Simulation summary

optB88-vdW//r²SCAN+rVV10 predicts that the reaction TiCl4 → TiCl3* + Cl* at a full inhibitor layer of acetylacetone (enol) (bound by Hacac → C5H7O2* + ½ H2; 2.5 per nm²), less one molecule per cell, on pristine Ru(0001) (1.57 nm² cell) (remark: not checked against measurements; other bonds change too) has a reaction energy to the adsorbed products, relative to the separated reactants of -1.82 eV.